Computed values

| Compound | Case | Functional | Shortest bond from adsorbate Ni to surface Al [Å] | Shortest bond from adsorbate Ni to surface Ni [Å] |
|---|---|---|---|---|
| atomic Ni adsorbed on Al/Ni-terminated NiAl(110) precovered with 7.5 Al(CH3) per nm² | 0.94 nm² cell | rev-vdW-DF2 | 2.28 | 2.58 |